[DFT (r2SCAN)] amorphous InZnO_x (In/Zn = 1/2), Zn atom (bonded to 5 O; 3.28 Å from the defect) at an O vacancy holding one H (charge +1; as H on metal; the missing O was bonded to 4 Zn; nearest metals Zn at 1.9 Å, Zn at 1.9 Å, Zn at 2.4 Å, Zn at 3.1 Å and Zn at 3.2 Å) (remark: not checked against measurements; a learned potential made the glass; without the cell's charged background, about 0.2 eV higher per unit of positive charge; with the core hole its sign may differ): initial-state Zn 1s binding-energy shift (relative to its element's mean in the defect-free film) = 0.23 eV, initial-state Zn 1s binding-energy shift (relative to the same atom without the defect) = 0.01 eV
[DFT (r2SCAN)] amorphous indium gallium zinc oxide with an atomic ratio of In:Ga:Zn = 2:3:1, Zn atom (bonded to 4 O; 3.56 Å from the defect) at interstitial H (charge +1; as a hydroxyl; nearest metals Ga at 2.4 Å, In at 2.5 Å, Ga at 2.5 Å, Ga at 2.8 Å and Ga at 3.0 Å) (remark: not checked against measurements; a learned potential made the glass; includes a lasting rearrangement of the glass; without the cell's charged background, about 0.2 eV higher per unit of positive charge; with the core hole its sign may differ): initial-state Zn 1s binding-energy shift (relative to its element's mean in the defect-free film) = -0.24 eV, initial-state Zn 1s binding-energy shift (relative to the same atom without the defect) = 0.15 eV
[DFT (r2SCAN)] amorphous indium gallium zinc oxide with an atomic ratio of In:Ga:Zn = 1:2:1, Zn atom (bonded to 4 O; 3.55 Å from the defect) at an O vacancy holding one H (charge -1; as H on metal; the missing O was bonded to 1 In, 1 Ga and 1 Zn; nearest metals Ga at 1.8 Å, Zn at 2.1 Å, In at 2.6 Å, Zn at 3.0 Å and Ga at 3.2 Å) (remark: not checked against measurements; a learned potential made the glass; it may ionize in a larger cell; metals trap two of the electrons, and in HSE06 such forms are almost never as stable as charge +1; without the cell's charged background, about 0.2 eV higher per unit of positive charge; with the core hole its sign may differ): initial-state Zn 1s binding-energy shift (relative to its element's mean in the defect-free film) = -0.24 eV, initial-state Zn 1s binding-energy shift (relative to the same atom without the defect) = -0.07 eV
[DFT (r2SCAN)] amorphous GaZnO_x (Ga/Zn = 2/1), Zn atom (bonded to 4 O; 3.52 Å from the defect) at an O vacancy (charge +2; the missing O was bonded to 2 Ga and 2 Zn; nearest metals Ga at 2.1 Å, Zn at 2.2 Å, Ga at 2.4 Å, Ga at 3.5 Å and Zn at 3.5 Å) (remark: not checked against measurements; a learned potential made the glass; includes a lasting rearrangement of the glass; without the cell's charged background, about 0.2 eV higher per unit of positive charge; with the core hole its sign may differ): initial-state Zn 1s binding-energy shift (relative to its element's mean in the defect-free film) = 0.69 eV, initial-state Zn 1s binding-energy shift (relative to the same atom without the defect) = -0.14 eV
[DFT (r2SCAN)] amorphous GaZnO_x (Ga/Zn = 1/2), Zn atom (bonded to 4 O and 1 H; to 4 O without the defect; 1.30 Å from the defect) at an O vacancy holding one H (charge -1; as H on metal; the missing O was bonded to 1 Ga and 2 Zn; nearest metals Zn at 1.3 Å, Zn at 2.0 Å, Ga at 2.7 Å, Ga at 3.2 Å and Ga at 3.4 Å) (remark: not checked against measurements; a learned potential made the glass; metals trap two of the electrons, and in HSE06 such forms are almost never as stable as charge +1; without the cell's charged background, about 0.2 eV higher per unit of positive charge; with the core hole its sign may differ): initial-state Zn 1s binding-energy shift (relative to its element's mean in the defect-free film) = 0.08 eV, initial-state Zn 1s binding-energy shift (relative to the same atom without the defect) = 0.37 eV
[DFT (r2SCAN)] amorphous GaZnO_x (Ga/Zn = 1/5), Zn atom (with a share of the trapped electrons; neighbours O at 2.01 and 2.04 Å; H at 1.77 Å; nearest metal Ga at 2.41 Å; 1.25 Å from the defect) at an O vacancy with one H 2.3 Å away (charge -1; as H on metal; the missing O was bonded to 1 Ga and 3 Zn; the metals nearest to the vacant site are Zn at 1.3 Å, Ga at 1.5 Å, Zn at 2.0 Å, Zn at 2.4 Å and Zn at 3.5 Å) (remark: not checked against measurements; a learned potential made the glass; metals trap two of the electrons, and in HSE06 such forms are almost never as stable as charge +1; without the cell's charged background, about 0.2 eV higher per unit of positive charge; with the core hole its sign may differ): initial-state Zn 1s binding-energy shift (relative to its element's mean in the defect-free film) = 1.15 eV, initial-state Zn 1s binding-energy shift (relative to the same atom without the defect) = 1.27 eV
[DFT (r2SCAN)] amorphous indium gallium zinc oxide with an atomic ratio of In:Ga:Zn = 2:1:3, Zn atom (bonded to 4 O; 3.91 Å from the defect) at an O vacancy with one H 2.6 Å away (charge -1; as H on metal; the missing O was bonded to 3 In and 1 Zn; the metals nearest to the vacant site are In at 1.8 Å, Zn at 2.3 Å, In at 2.3 Å, In at 2.6 Å and Zn at 2.8 Å) (remark: not checked against measurements; a learned potential made the glass; it may ionize in a larger cell; metals trap two of the electrons, and in HSE06 such forms are almost never as stable as charge +1; without the cell's charged background, about 0.2 eV higher per unit of positive charge; with the core hole its sign may differ): initial-state Zn 1s binding-energy shift (relative to its element's mean in the defect-free film) = -0.17 eV, initial-state Zn 1s binding-energy shift (relative to the same atom without the defect) = -0.08 eV
[DFT (r2SCAN)] amorphous indium gallium zinc oxide with an atomic ratio of In:Ga:Zn = 5:1:6, Zn atom (bonded to 5 O; 2.36 Å from the defect) at interstitial H (charge -1; as a hydroxyl; nearest metals Zn at 2.4 Å, Zn at 2.4 Å, Zn at 2.4 Å, Ga at 2.6 Å and In at 2.7 Å) (remark: not checked against measurements; a learned potential made the glass; it may ionize in a larger cell; metals trap two of the electrons, and in HSE06 such forms are almost never as stable as charge +1; includes a lasting rearrangement of the glass; without the cell's charged background, about 0.2 eV higher per unit of positive charge; with the core hole its sign may differ): initial-state Zn 1s binding-energy shift (relative to its element's mean in the defect-free film) = -0.21 eV, initial-state Zn 1s binding-energy shift (relative to the same atom without the defect) = 0.06 eV
[DFT (r2SCAN)] amorphous InZnO_x (In/Zn = 1/5), Zn atom (bonded to 4 O; 2.98 Å from the defect) at interstitial H (charge +1; as a hydroxyl; nearest metals Zn at 2.3 Å, Zn at 2.4 Å, Zn at 2.6 Å, Zn at 2.7 Å and Zn at 2.8 Å) (remark: not checked against measurements; a learned potential made the glass; includes a lasting rearrangement of the glass; without the cell's charged background, about 0.2 eV higher per unit of positive charge; with the core hole its sign may differ): initial-state Zn 1s binding-energy shift (relative to its element's mean in the defect-free film) = -0.04 eV, initial-state Zn 1s binding-energy shift (relative to the same atom without the defect) = -0.12 eV
[DFT (r2SCAN)] amorphous In-Ga-Zn oxide (In:Ga:Zn = 5:1:3), Zn atom (bonded to 4 O; 2.54 Å from the defect) at interstitial H (charge -1; as a hydroxyl; nearest metals Zn at 2.5 Å, Zn at 2.8 Å, In at 2.8 Å, In at 2.8 Å and Zn at 2.8 Å) (remark: not checked against measurements; a learned potential made the glass; it may ionize in a larger cell; metals trap two of the electrons, and in HSE06 such forms are almost never as stable as charge +1; includes a lasting rearrangement of the glass; without the cell's charged background, about 0.2 eV higher per unit of positive charge; with the core hole its sign may differ): initial-state Zn 1s binding-energy shift (relative to its element's mean in the defect-free film) = 0.26 eV, initial-state Zn 1s binding-energy shift (relative to the same atom without the defect) = 0.08 eV
[DFT (r2SCAN)] amorphous In-Ga-Zn oxide (In:Ga:Zn = 2:1:1), Zn atom (bonded to 4 O; to 5 O without the defect; 2.46 Å from the defect) at interstitial H (charge +1; as a hydroxyl; nearest metals Zn at 2.5 Å, In at 2.5 Å, Ga at 2.7 Å, In at 2.7 Å and In at 2.9 Å) (remark: not checked against measurements; a learned potential made the glass; includes a lasting rearrangement of the glass; without the cell's charged background, about 0.2 eV higher per unit of positive charge; with the core hole its sign may differ): initial-state Zn 1s binding-energy shift (relative to its element's mean in the defect-free film) = -0.14 eV, initial-state Zn 1s binding-energy shift (relative to the same atom without the defect) = 0.27 eV
[DFT (r2SCAN)] amorphous InZnO_x (In/Zn = 1/3), Zn atom (bonded to 4 O; to 3 O without the defect; 3.92 Å from the defect) at interstitial H (charge +1; as a hydroxyl; nearest metals Zn at 2.4 Å, Zn at 2.5 Å, In at 2.6 Å, In at 2.9 Å and Zn at 2.9 Å) (remark: not checked against measurements; a learned potential made the glass; includes a lasting rearrangement of the glass; without the cell's charged background, about 0.2 eV higher per unit of positive charge; with the core hole its sign may differ): initial-state Zn 1s binding-energy shift (relative to its element's mean in the defect-free film) = 0.37 eV, initial-state Zn 1s binding-energy shift (relative to the same atom without the defect) = -0.44 eV
[DFT (r2SCAN)] amorphous Ga-Zn oxide (Ga:Zn = 1:1), Zn atom (bonded to 4 O; 3.06 Å from the defect) at an O vacancy with one H 2.2 Å away (charge -1; as H on metal; the missing O was bonded to 1 Ga and 3 Zn; the metals nearest to the vacant site are Zn at 1.5 Å, Zn at 1.9 Å, Zn at 2.1 Å, Ga at 2.3 Å and Ga at 3.4 Å) (remark: not checked against measurements; a learned potential made the glass; the structure isn't a minimum in HSE06; metals trap two of the electrons; without the cell's charged background, about 0.2 eV higher per unit of positive charge; with the core hole its sign may differ): initial-state Zn 1s binding-energy shift (relative to its element's mean in the defect-free film) = 0.31 eV, initial-state Zn 1s binding-energy shift (relative to the same atom without the defect) = 0.32 eV
[DFT (r2SCAN)] amorphous In-Ga-Zn oxide (In:Ga:Zn = 3:1:1), Zn atom (bonded to 5 O; 3.29 Å from the defect) at an O vacancy with one H 2.2 Å away (charge -1; as H on metal; the missing O was bonded to 2 In and 1 Zn; the metals nearest to the vacant site are In at 1.6 Å, Zn at 1.7 Å, In at 2.4 Å, Ga at 3.3 Å and In at 3.5 Å) (remark: not checked against measurements; a learned potential made the glass; it may ionize in a larger cell; metals trap two of the electrons, and in HSE06 such forms are almost never as stable as charge +1; without the cell's charged background, about 0.2 eV higher per unit of positive charge; with the core hole its sign may differ): initial-state Zn 1s binding-energy shift (relative to its element's mean in the defect-free film) = -0.20 eV, initial-state Zn 1s binding-energy shift (relative to the same atom without the defect) = 0.12 eV
[DFT (r2SCAN)] low-density non-crystalline InGaZnO4 (mass density 4.75 g/cm³), Zn atom (bonded to 4 O; 2.67 Å from the defect) at an O vacancy (charge +2; the missing O was bonded to 1 In, 1 Ga and 2 Zn; nearest metals Zn at 1.9 Å, Ga at 2.2 Å, In at 2.6 Å, Zn at 2.7 Å and Zn at 3.0 Å) (remark: not checked against measurements; a learned potential made the glass; includes a lasting rearrangement of the glass; without the cell's charged background, about 0.2 eV higher per unit of positive charge; with the core hole its sign may differ): initial-state Zn 1s binding-energy shift (relative to its element's mean in the defect-free film) = 0.60 eV, initial-state Zn 1s binding-energy shift (relative to the same atom without the defect) = 0.33 eV
[DFT (r2SCAN)] amorphous indium gallium zinc oxide with an atomic ratio of In:Ga:Zn = 2:1:2, Zn atom (bonded to 4 O; 3.10 Å from the defect) at interstitial H (charge -1; as H on metal; nearest metals Ga at 1.7 Å, In at 1.8 Å, Zn at 3.0 Å, In at 3.0 Å and Zn at 3.1 Å) (remark: not checked against measurements; a learned potential made the glass; usually not the lowest form at this charge; includes a lasting rearrangement of the glass; without the cell's charged background, about 0.2 eV higher per unit of positive charge; with the core hole its sign may differ): initial-state Zn 1s binding-energy shift (relative to its element's mean in the defect-free film) = -0.11 eV, initial-state Zn 1s binding-energy shift (relative to the same atom without the defect) = -0.24 eV
[DFT (r2SCAN)] amorphous indium gallium zinc oxide with an atomic ratio of In:Ga:Zn = 3:1:2, Zn atom (bonded to 4 O; 3.74 Å from the defect) at an O vacancy holding two H (charge 0; as two H on metals; the missing O was bonded to 2 In, 1 Ga and 1 Zn; nearest metals In at 2.0 Å, In at 2.2 Å, Ga at 2.3 Å, Zn at 2.8 Å and Ga at 3.3 Å) (remark: not checked against measurements; a learned potential made the glass; includes a lasting rearrangement of the glass; with the core hole its sign may differ): initial-state Zn 1s binding-energy shift (relative to its element's mean in the defect-free film) = -0.07 eV, initial-state Zn 1s binding-energy shift (relative to the same atom without the defect) = 0.07 eV
[DFT (r2SCAN)] amorphous InZnO_x (In/Zn = 1/1), Zn atom (neighbours O at 1.82, 1.86 and 2.00 Å; nearest metal Zn at 2.81 Å; 2.62 Å from the defect) at an O vacancy (charge +2; the missing O was bonded to 1 In and 3 Zn; nearest metals In at 1.9 Å, Zn at 2.2 Å, Zn at 2.6 Å, Zn at 3.0 Å and Zn at 3.3 Å) (remark: not checked against measurements; a learned potential made the glass; includes a lasting rearrangement of the glass; without the cell's charged background, about 0.2 eV higher per unit of positive charge; with the core hole its sign may differ): initial-state Zn 1s binding-energy shift (relative to its element's mean in the defect-free film) = 0.97 eV, initial-state Zn 1s binding-energy shift (relative to the same atom without the defect) = 0.92 eV
[DFT (r2SCAN)] amorphous In-Zn oxide (In:Zn = 5:1), Zn atom (bonded to 5 O; 3.38 Å from the defect) at an O vacancy holding one H (charge +1; as H on metal; the missing O was bonded to 4 In; nearest metals In at 2.0 Å, In at 2.3 Å, In at 2.5 Å, In at 2.9 Å and Zn at 3.4 Å) (remark: not checked against measurements; a learned potential made the glass; without the cell's charged background, about 0.2 eV higher per unit of positive charge; with the core hole its sign may differ): initial-state Zn 1s binding-energy shift (relative to its element's mean in the defect-free film) = -0.36 eV, initial-state Zn 1s binding-energy shift (relative to the same atom without the defect) = 0.21 eV
[DFT (r2SCAN)] amorphous indium gallium zinc oxide with an atomic ratio of In:Ga:Zn = 1:4:1, Zn atom (bonded to 4 O; 3.60 Å from the defect) at an O vacancy holding one H (charge -1; as H on metal; the missing O was bonded to 1 In, 1 Ga and 1 Zn; nearest metals Ga at 1.5 Å, In at 1.8 Å, Zn at 2.3 Å, In at 3.4 Å and Ga at 3.6 Å) (remark: not checked against measurements; a learned potential made the glass; metals trap two of the electrons, and in HSE06 such forms are almost never as stable as charge +1; without the cell's charged background, about 0.2 eV higher per unit of positive charge; with the core hole its sign may differ): initial-state Zn 1s binding-energy shift (relative to its element's mean in the defect-free film) = 0.01 eV, initial-state Zn 1s binding-energy shift (relative to the same atom without the defect) = -0.07 eV
[DFT (r2SCAN)] amorphous indium gallium zinc oxide with an atomic ratio of In:Ga:Zn = 1:3:6, Zn atom (bonded to 4 O; 2.55 Å from the defect) at interstitial H (charge -1; as a hydroxyl; nearest metals Zn at 2.4 Å, Ga at 2.4 Å, Zn at 2.5 Å, Zn at 2.6 Å and Ga at 2.6 Å) (remark: not checked against measurements; a learned potential made the glass; metals trap two of the electrons, and in HSE06 such forms are almost never as stable as charge +1; includes a lasting rearrangement of the glass; without the cell's charged background, about 0.2 eV higher per unit of positive charge; with the core hole its sign may differ): initial-state Zn 1s binding-energy shift (relative to its element's mean in the defect-free film) = 0.03 eV, initial-state Zn 1s binding-energy shift (relative to the same atom without the defect) = -0.35 eV
[DFT (r2SCAN)] amorphous indium gallium zinc oxide with an atomic ratio of In:Ga:Zn = 1:1:2, Zn atom (bonded to 4 O; 3.10 Å from the defect) at an O vacancy with one H 4.8 Å away (charge -1; as H on metal; the missing O was bonded to 1 In and 2 Zn; the metals nearest to the vacant site are In at 1.4 Å, Zn at 2.0 Å, Zn at 2.5 Å, Zn at 3.1 Å and Zn at 3.3 Å) (remark: not checked against measurements; a learned potential made the glass; metals trap two of the electrons, and in HSE06 such forms are almost never as stable as charge +1; without the cell's charged background, about 0.2 eV higher per unit of positive charge; with the core hole its sign may differ): initial-state Zn 1s binding-energy shift (relative to its element's mean in the defect-free film) = 0.24 eV, initial-state Zn 1s binding-energy shift (relative to the same atom without the defect) = 0.10 eV
[DFT (r2SCAN)] amorphous InZnO_x (In/Zn = 2/1), Zn atom (bonded to 4 O; 3.36 Å from the defect) at an O vacancy (charge +2; the missing O was bonded to 2 In and 1 Zn; nearest metals In at 2.1 Å, Zn at 2.4 Å, In at 3.0 Å, Zn at 3.0 Å and In at 3.2 Å) (remark: not checked against measurements; a learned potential made the glass; includes a lasting rearrangement of the glass; without the cell's charged background, about 0.2 eV higher per unit of positive charge; with the core hole its sign may differ): initial-state Zn 1s binding-energy shift (relative to its element's mean in the defect-free film) = -0.15 eV, initial-state Zn 1s binding-energy shift (relative to the same atom without the defect) = -0.13 eV
[DFT (r2SCAN)] amorphous GaZnO_x (Ga/Zn = 5/1), Zn atom (bonded to 4 O; 3.74 Å from the defect) at an O vacancy (charge 0; the missing O was bonded to 2 Ga and 1 Zn; nearest metals Zn at 1.6 Å, Ga at 1.7 Å, Ga at 1.7 Å, Ga at 3.2 Å and Ga at 3.7 Å) (remark: not checked against measurements; a learned potential made the glass; with the core hole its sign may differ): initial-state Zn 1s binding-energy shift (relative to its element's mean in the defect-free film) = -0.17 eV, initial-state Zn 1s binding-energy shift (relative to the same atom without the defect) = 0.07 eV
[DFT (r2SCAN)] amorphous indium gallium zinc oxide with an atomic ratio of In:Ga:Zn = 1:1:4, Zn atom (bonded to 4 O; 3.32 Å from the defect) at an O vacancy holding one H (charge -1; as H on metal; the missing O was bonded to 1 Ga and 2 Zn; nearest metals Ga at 1.6 Å, Zn at 1.7 Å, Zn at 2.3 Å, Zn at 3.1 Å and Zn at 3.2 Å) (remark: not checked against measurements; a learned potential made the glass; metals trap two of the electrons, and in HSE06 such forms are almost never as stable as charge +1; without the cell's charged background, about 0.2 eV higher per unit of positive charge; with the core hole its sign may differ): initial-state Zn 1s binding-energy shift (relative to its element's mean in the defect-free film) = 0.01 eV, initial-state Zn 1s binding-energy shift (relative to the same atom without the defect) = 0.04 eV
[DFT (r2SCAN)] amorphous indium gallium zinc oxide with an atomic ratio of In:Ga:Zn = 3:2:1, Zn atom (bonded to 4 O; 2.68 Å from the defect) at interstitial H (charge +1; as a hydroxyl; nearest metals Ga at 2.4 Å, Zn at 2.7 Å, In at 2.7 Å, Ga at 2.8 Å and In at 3.2 Å) (remark: not checked against measurements; a learned potential made the glass; without the cell's charged background, about 0.2 eV higher per unit of positive charge; with the core hole its sign may differ): initial-state Zn 1s binding-energy shift (relative to its element's mean in the defect-free film) = 0.29 eV, initial-state Zn 1s binding-energy shift (relative to the same atom without the defect) = 0.14 eV
[DFT (r2SCAN)] amorphous In-Ga-Zn oxide (In:Ga:Zn = 1:3:2), Zn atom (bonded to 4 O; 3.30 Å from the defect) at an O vacancy (charge 0; the missing O was bonded to 1 In and 2 Ga; nearest metals Ga at 1.6 Å, Ga at 1.8 Å, In at 2.5 Å, Ga at 3.0 Å and Zn at 3.2 Å) (remark: not checked against measurements; a learned potential made the glass; with the core hole its sign may differ): initial-state Zn 1s binding-energy shift (relative to its element's mean in the defect-free film) = -0.23 eV, initial-state Zn 1s binding-energy shift (relative to the same atom without the defect) = 0.15 eV